Simulation summary

optB88-vdW predicts that Sn substituting for Zn in monoclinic Mg₆ZnAl [C2/m] (substituted fraction x = 1/4) (remark: doubtful: it includes the strain energy of another functional's geometry) has a substitution energy E_sub of -0.01 eV.

rVV10 predicts that a neutral interstitial Li atom in monoclinic BiSBr [P2₁/m] (vs. pure elements, 24 atoms/cell) has a defect formation enthalpy ΔHf of -1.28 eV.

DFT-PBEsol predicts that the (101) surface of Co2CuAl3 [P4/mmm] (8.1 Å film) has a magnetic moment of 0.12 μB per atom.

DFT (LDA) gives a sheet of CoSeBr [Pmmn] (2 layers) a magnetic moment of 0.00 μB per atom.